First-principles data

Task: estimate the r²SCAN result for cleavage fracture along a (111) sheet of F_i defects in iridium (Ir) [Fm-3m] (Γ_F = 3.91 nm⁻² (1 per 4 primitive 2D cells), cell charge q = 0, cleavage between atomic planes spaced by 2.22 Å, pre-cleavage state with F in the host) (remark: r2SCAN probably overstates the clean faces' magnetism).
Answer: Bader charge of F -0.67 e, shortest F-Ir distance 1.913 Å and expansion normal to the sheet 0.63 Å